DFT results

1. Al11La3 (C2/m), neutral Al-site vacancy (10-fold site), 28-atom cell, La-rich: GGA-PBEsol formation energy 0.6 eV
2. fluorite CaF2, (111) facet, 15.7 Å film: r2SCAN+D4 ionization potential 8.5 eV [observed: CaF2 (Fm-3m): ionisation energy 11.96 eV (printed as work function, counted from valence band top)]
3. ordered In0.5Ga0.5Se (R3m): DFT-LDA lowest optical phonon at the zone centre (negative if imaginary) 47.42 cm⁻¹
4. MoW2Ge2Si4 (Cm): GGA-PBEsol density of states within about 0.4 eV of the Fermi level 0.171 states/eV per atom